Computed values

formula; symmetry; expt.; functional; remark; result
Hf3PtS3Se5; P3m1; -; r²SCAN+rVV10; -; "crystallographic density D_x 7.293 g/cm³; average distance from each atom to its closest neighbor 2.569 Å; cell length a 3.686 Å; avg. NN distance at the Hf site (6 neighbors) 2.621 Å"
ordered HgSe₀.₄Te₀.₆; I4̄m2; -; r²SCAN; -; "crystallographic density D_x 7.748 g/cm³; average distance from each atom to its closest neighbor 2.758 Å; cell length a 4.562 Å; unit-cell parameter c 31.79 Å; avg. NN distance at the Hg site (4 neighbors) 2.781 Å"
NiCo₂Cd₃; P4/mmm; -; GGA-PBEsol; -; "crystallographic density D_x 9.893 g/cm³; average distance from each atom to its closest neighbor 2.648 Å; cell length a 3.028 Å; unit-cell parameter c 9.409 Å; avg. NN distance at the Cd site (8 neighbors) 2.654 Å"
TiO₂; Ibam; TiO2 (rutile, P42/mnm): density 4.26 g/cm³ (specific gravity); GGA-PBEsol; doubtful; "crystallographic density D_x 2.266 g/cm³; cell length a 5.681 Å; b 12.27 Å"
Sr2ScTaO6; R-3; -; r²SCAN; -; "crystallographic density D_x 6.295 g/cm³; average distance from each atom to its closest neighbor 2.110 Å; cell length a 5.718 Å; unit-cell parameter c 13.89 Å; avg. NN distance at the Ta site (6 neighbors) 1.986 Å"
Mg5HgO6; Amm2; -; r²SCAN; -; "crystallographic density D_x 4.796 g/cm³; average distance from each atom to its closest neighbor 2.015 Å; cell length a 4.324 Å; b 3.535 Å; unit-cell parameter c 18.94 Å; avg. NN distance at the Hg site (5 neighbors) 2.249 Å"
RbHS; R3m; -; HSE; -; "crystallographic density D_x 2.390 g/cm³; average distance from each atom to its closest neighbor 1.910 Å; cell length a 5.227 Å; unit-cell parameter c 10.44 Å; avg. NN distance at the Rb site (3 neighbors) 3.051 Å"
GaAlAsBi; Pmc2₁; -; r²SCAN; -; "crystallographic density D_x 5.812 g/cm³; average distance from each atom to its closest neighbor 2.540 Å; cell length a 4.240 Å; b 7.343 Å; unit-cell parameter c 6.986 Å; avg. NN distance at the Bi site (4 neighbors) 2.718 Å"
YAu₂Si₂; I4/mmm; a = 4.23, c = 10.18 Å (ThCr2Si2 type, X-ray powder diffraction); r²SCAN; -; "crystallographic density D_x 9.750 g/cm³; average distance from each atom to its closest neighbor 2.576 Å; cell length a 4.245 Å; unit-cell parameter c 10.19 Å; avg. NN distance at the Au site (4 neighbors) 2.544 Å"
Hg₂At₃Br; Cm; -; r²SCAN+D3(BJ); -; "crystallographic density D_x 7.651 g/cm³; average distance from each atom to its closest neighbor 2.669 Å; cell length a 28.48 Å; b 4.688 Å; unit-cell parameter c 7.481 Å; lattice parameter β (conventional cell) 105.1 °"
CuAu2In; P4/mmm; -; r²SCAN; -; "crystallographic density D_x 13.98 g/cm³; average distance from each atom to its closest neighbor 2.848 Å; cell length a 4.204 Å; unit-cell parameter c 3.844 Å; avg. NN distance at the Cu site (12 neighbors) 2.890 Å"
TiWS2Te2; P-6m2; -; r²SCAN+rVV10; -; "crystallographic density D_x 6.851 g/cm³; average distance from each atom to its closest neighbor 2.591 Å; cell length a 3.441 Å; unit-cell parameter c 13.03 Å; avg. NN distance at the W site (6 neighbors) 2.710 Å"